DFT results

Task: estimate the MACE-MPA-0 (machine-learned potential) result for a neutral Zr-site vacancy (site 1 of 2) in Zr3Sc2CaN6 (P-1, triclinic) (36-atom cell, from the pure elements).
Answer: defect formation energy 5.1 eV